Computed values

Task: estimate the r²SCAN+U result for Mg$_2$FeTaO$_6$ (space group R3).
Answer: net spin moment 0.00 μB/atom

Task: estimate the r²SCAN+rVV10 result for Au$_2$SnTe$_3$ (space group P$\bar{3}$m1).
Answer: electronic density of states at the Fermi level N(E$_F$) 0.39 per eV per atom

Task: estimate the DFT-r2SCAN result for Ba$_5$Nb$_3$O$_3$F$_{20}$ (space group P6$_3$/m).
Answer: net spin moment 0.03 μB/atom

Task: estimate the DFT-r2SCAN result for Y$_2$W$_3$Si$_4$ (space group P2$_1$/c).
Answer: imaginary part of the dielectric constant due to interband transitions at 0.5 eV 75, imaginary part of the dielectric constant due to interband transitions at 0.75 eV 39, imaginary part of the dielectric constant due to interband transitions at 1 eV 30, imaginary part of the dielectric constant due to interband transitions at 1.25 eV 28, imaginary part of the dielectric constant due to interband transitions at 1.5 eV 23 and imaginary part of the dielectric constant due to interband transitions at 2 eV 19

Q: What does DFT-r2SCAN give for NaAgCaF$_4$ (space group Imma)?
A: The average electron effective mass is 0.70 m_e.

Q: What does r²SCAN+rVV10 give for C$_{15}$H$_{14}$BrCuN$_3$O$_2$ (space group P$\bar{1}$)?
A: The ⟨V$_{Bader}$⟩(N) is 12.6 Å³, the ⟨V$_{Bader}$⟩(H) is 6.3 Å³, the ⟨V$_{Bader}$⟩(Cu) is 11.4 Å³, the ⟨V$_{Bader}$⟩(C) is 9.8 Å³, the ⟨V$_{Bader}$⟩(O) is 16.5 Å³ and the ⟨V$_{Bader}$⟩(Br) is 37.5 Å³.

Q: What does r²SCAN+rVV10 give for Cs4KPu3Cl12 (space group Im-3m)?
A: The Pu magnetic moment is 5.15 μB.

Q: What does r²SCAN+rVV10 give for CdSnSbAs (space group R3m)?
A: The rigidity modulus is 19.0 GPa, the Young's modulus is 50.2 GPa, the Poisson's coefficient ν is 0.32, the theoretical density is 5.71 g/cm³, the bulk modulus is 46.5 GPa and the universal anisotropy index (5G_V/G$_R$ + K$_V$/K$_R$ − 6) is 1.1.

Q: What does DFT-r2SCAN give for Pt2PdIn (space group P4/mmm)?
A: The unsigned quadrupole coupling constant (QCC) of In is 27.5 MHz and the highest NQR transition frequency for In is 4.58 MHz.

Q: What does r²SCAN+rVV10 shifted to the HSE06 gap give for C10H13N2O7Re (space group P-1)?
A: The lowest photon energy with direct absorption coefficient α$_{dir}$ ≥ 1 μm⁻¹ is 4.83 eV, the computed blueshift of the absorption onset from the bandgap is 0.03 eV, the lowest photon energy with direct absorption coefficient α$_{dir}$ ≥ 10 μm⁻¹ is 4.90 eV, the direct-transition absorption coefficient α(589 nm) is 0.00 per μm and the photovoltaic efficiency limit of a 0.5 μm film from direct optical transitions is 0.0 %.

Task: estimate the DFT-r2SCAN result for BaAgGa$_2$Si (space group Imm2).
Answer: CIE 1976 lightness 79, a* value -3, b* coordinate in CIELAB colour space -1 and CIELAB chroma 4

Task: estimate the DFT-r2SCAN result for V$_2$Mn$_3$Ge$_2$ (space group R3m).
Answer: Mn–Ge nearest-neighbor distance 2.51 Å and V–Mn nearest-neighbor distance 2.51 Å

Q: What does DFT-r2SCAN give for LaCu$_3$P$_2$ (space group C2/m)?
A: The second-order elastic constant C$_{46}$ is 27.1 GPa.

Task: estimate the DFT-r2SCAN result for MnCoAs (space group P$\bar{6}$2m).
Answer: reflectance at a wavelength of 450 nm 52 %, reflectance at a wavelength of 550 nm 51 %, reflectance at a wavelength of 633 nm 52 % and reflectance at a wavelength of 650 nm 52 %

Q: What does r²SCAN+U+rVV10 give for VO$_2$Te (space group C2/m)?
A: The abs(m$_{spin}$) on V (SOC) is 0.92 μB and the net spin magnetisation including spin-orbit coupling is 1.09 μB per formula unit.

Q: What does r²SCAN+U give for CeCoO$_3$ (space group Cmcm)?
A: The ΔE$_f$ is -2.61 eV atom⁻¹.